First-principles data

Formula, Case, Method, Work function Φ [eV], expt.
(0001) α-zirconium surface, film 12.9 angstroms in thickness, r2SCAN meta-GGA, 4.32, "Zr (P63/mmc): work function 4 eV (polycrystal, preferred literature value)"